First-principles data

PBE0 predicts that B on Si's site next to interstitial Na in α-quartz SiO2 in P3221 has a binding energy (positive if they attract) (B_Si(0) + Na_i(+1) → B_Si–Na_i(+1)) of 0.53 eV and a binding energy (positive if they attract) (B_Si(-1) + Na_i(+1) → B_Si–Na_i(0)) of 1.39 eV. DFT (r2SCAN) gives a vacancy of Hf next to a vacancy of O in HfO2 in Pca21 (remark: the host may rearrange around v_Hf–v_O(+2); a lower state of v_Hf–v_O(+2) may be missing; v_Hf(0) can rearrange into a lower defect; the host may rearrange around v_Hf(0); v_Hf can rearrange into a lower defect) a binding energy (positive if they attract) (v_Hf(0) + v_O(+2) → v_Hf–v_O(+2)) of 1.48 eV. hybrid DFT (HSE06) predicts that Cl incorporated on the O sublattice neighboring Cl incorporated on the O sublattice in monoclinic Ga₂O₃ has a binding energy (positive if they attract) (Fermi level at the host's own trapped hole's level) of -0.33 eV, a binding energy (positive if they attract) (Fermi level at mid-gap) of -0.33 eV, a binding energy (positive if they attract) (Fermi level at the conduction band's bottom) of -0.33 eV and a binding energy (positive if they attract) (between neutral defects) of -0.33 eV. hybrid DFT (HSE06) predicts that Ca incorporated on the Zr sublattice neighboring Mg incorporated on the Zr sublattice in monoclinic ZrO₂ (remark: the host may rearrange around Ca_Zr–Mg_Zr(0); the host may rearrange around Ca_Zr(0)) has a binding energy (positive if they attract) (Ca_Zr(0) + Mg_Zr(0) → Ca_Zr–Mg_Zr(0)) of 0.85 eV. hybrid DFT (HSE06) predicts that O incorporated on the Se sublattice neighboring H in an interstitial position in 2H-WSe₂ in P6₃/mmc has a binding energy (positive if they attract) (O_Se(0) + H_i(+1) → O_Se–H_i(+1)) of 0.24 eV, a binding energy (positive if they attract) (O_Se(0) + H_i(0) → O_Se–H_i(0)) of 0.10 eV and a binding energy (positive if they attract) (O_Se(0) + H_i(0) + e⁻ → O_Se–H_i(-1)) of 0.13 eV. hybrid DFT (HSE06) gives Si on Al's site next to a vacancy of O in alpha-Al2O3 in R-3c (remark: Si_Al–v_O(-3) can rearrange into a lower defect; Si_Al–v_O can rearrange into a lower defect; some electrons of Si_Al(-3) may be the host's own) a binding energy (positive if they attract) (Si_Al(-3) + v_O(0) → Si_Al–v_O(-3)) of 3.05 eV. DFT (r2SCAN) gives Sn incorporated on the Ge sublattice neighboring H in an interstitial position in zinc-blende Si₀.₅Ge₀.₅ in F4̄3m (compositionally ordered alloy) (remark: Sn_Ge–H_i(+1) can rearrange into a lower defect; Sn_Ge(0) can rearrange into a lower defect) a binding energy (positive if they attract) (Sn_Ge(0) + H_i(+1) → Sn_Ge–H_i(+1)) of 0.02 eV. hybrid DFT (HSE06) predicts that Ga on Mg's site next to Ga on Mg's site in MgO in Fm-3m has a binding energy (positive if they attract) (Fermi level at the valence band's top) of -0.43 eV, a binding energy (positive if they attract) (Fermi level at mid-gap) of -0.43 eV, a binding energy (positive if they attract) (Fermi level at the conduction band's bottom) of -0.12 eV and a binding energy (positive if they attract) (between neutral defects) of 0.88 eV. DFT (r2SCAN) gives F incorporated on the O sublattice neighboring Mo incorporated on the In sublattice in bixbyite In₂O₃ a binding energy (positive if they attract) (F_O(+1) + Mo_In(+3) → F_O–Mo_In(+4)) of -1.18 eV, a binding energy (positive if they attract) (F_O(+1) + Mo_In(+2) → F_O–Mo_In(+3)) of -0.83 eV and a binding energy (positive if they attract) (F_O(+1) + Mo_In(+1) → F_O–Mo_In(+2)) of -0.48 eV. PBE0 gives C incorporated on the Si sublattice neighboring C incorporated on the Si sublattice in beta-Si₃N₄ in P6₃/m (remark: C_Si–C_Si(-4) may not be converged) a binding energy (positive if they attract) (C_Si(-2) + C_Si(-2) → C_Si–C_Si(-4)) of 1.42 eV. hybrid DFT (HSE06) predicts that P at a substitutional site neighboring a single vacancy in Si (remark: the host may rearrange around v_Si(-2)) has a binding energy (positive if they attract) (P_Si(+1) + v_Si(-2) → P_Si–v_Si(-1)) of 1.47 eV. hybrid DFT (HSE06) gives N incorporated on the O sublattice neighboring a La vacancy in hexagonal La₂O₃ in P3̄m1 a binding energy (positive if they attract) (N_O(0) + v_La(-3) → N_O–v_La(-3)) of 0.03 eV and a binding energy (positive if they attract) (N_O(-1) + v_La(-3) → N_O–v_La(-4)) of -0.71 eV.